First-principles data

HSE06-D3(BJ)//r²SCAN+rVV10 predicts that the reaction Ni* + PF3(g) → Ni(PF3)* at a top Ni atom (originally bonded to 5 Cl) on (10$\bar{1}$4) NiCl$_{2}$ surface (A = 1.44 nm² per surface cell) (remark: not checked against measurements) has a ligand-uptake reaction energy of -0.65 eV. r²SCAN on r²SCAN+rVV10 geometries gives a surface Rh atom (bonded to 9 Rh, and to Si of the adsorbate; 0.1 Å above the adsorbate-free surface's top heavy atom) beside reacted SiCl4 (split into Cl3Si (on Rh) and Cl (on Rh)) on bare Rh(111) (coverage 1.01 per nm²) (remark: other products may be lower) a ground-state partial charge on Rh from Bader analysis of -0.52 e and a final-state Bader charge of Rh, including the core-hole charge of -0.56 e. r²SCAN gives an O atom (bonded to 2 Ga and 1 Zn at 1.82 to 1.95 Å) in amorphous Ga-Zn-O with Ga:Zn = 1:2 (defect-free, melt-quenched sample 2) (remark: such values missed their lab check; a learned potential made the glass) a ¹⁷O quadrupolar coupling constant C_Q of 5.01 MHz and a quadrupole asymmetry parameter η of 0.69. transition-state theory on HSE06-D3(BJ)//r²SCAN+rVV10 predicts that the reaction RuO4 → RuO3* + O* (with further changes of bonds, opening one of the surface's Si-N bonds) on non-crystalline Si$_{3}$N$_{4}$ with areal densities of 4.3 F and 4.3 NH per square nanometre (A = 1.16 nm², P = 10 Pa) (remark: r2SCAN+rVV10 missed its lab check on sticking probabilities; a higher saddle may lie on the way; an unconfirmed saddle; an upper limit; its edge-sharing tetrahedra may be unusually reactive; one patch of a glass that a learned potential made; other bonds change too; the slab has a lower form; with estimated vibrations) has a log10 of the site-normalised net rate (s⁻¹) at 150 °C, parallel reactions not considered of -7.9, a log10 of the site-normalised net rate (s⁻¹) at 250 °C, parallel reactions not considered of -6.5, a log10 of the site-normalised net rate (s⁻¹) at 350 °C, parallel reactions not considered of -5.4 and a log10 of the site-normalised net rate (s⁻¹) at 450 °C, parallel reactions not considered of -4.6. r²SCAN on r²SCAN+rVV10 geometries gives a C atom (in C4H13N2Si; bonded to 3 H and N; one of 4 alike) of the adsorbed product of the step O-H* + SiH(NMe2)3 → O-SiH(NMe2)2* + HNMe2 on hydroxylated α-Al$_{2}$O$_{3}$(0001) surface with 15.3 bridging OH groups per nm² (0.73 nm⁻² coverage) (remark: the product may have lower forms) a ground-state partial charge on C from Bader analysis of 0.34 e, a final-state Bader charge of C, including the core-hole charge of -0.76 e, a Bader electrons gained by the adsorbate upon core-hole creation (overestimates the charge transfer) of 0.10 and a spread of initial-state C 1s binding-energy shifts over like sites (maximum minus minimum) of 0.14 eV. r²SCAN+rVV10 predicts that polar orthorhombic (Pca21) ZrO2 with Y on 12.5% of the cation sites and Ta on 12.5% of the cation sites (stress-free, one quasi-random Zr24Y4Ta4O64 cell, single domain, axis 1 the long one and 3 along the polarization as counted from fluorite) (remark: not checked against measurements) has a stiffness coefficient C11 of 339 GPa, a stiffness coefficient C22 of 372 GPa, a stiffness coefficient C33 of 353 GPa, a stiffness coefficient C23 of 121 GPa, a stiffness coefficient C13 of 99 GPa and a stiffness coefficient C12 of 133 GPa. r²SCAN gives hydrogen–vacancy complex (one H in V_O) in low-density amorphous InGaZnO$_{4}$ with ρ = 5.24 g/cm³ (remark: a learned potential made the glass; not checked against measurements) a site-to-site variation (standard deviation) of the reaction energy per H, vacancy (q = 0) filled from H$_{2}$ gas to give the filled vacancy (q = +1), Fermi level at CBM of 0.32 eV and a site-to-site variation (standard deviation) of the reaction energy per H, vacancy (q = +2) filled from H$_{2}$ gas to give the filled vacancy (q = +1), Fermi level at CBM of 0.47 eV. HSE06-D3(BJ)//r²SCAN+rVV10 predicts that the reaction S (adatom) + Si (top layer) → S (top layer) + Si (adatom) (an adatom's exchange into the top layer) on clean Si(001)-2×1 (2.36 nm² cell) (remark: not checked against measurements; a bare dimer is flat rather than buckled in some state) has an energy of the products relative to the reactants of 1.26 eV and a reaction energy into the product at the optimal site identified of 0.80 eV.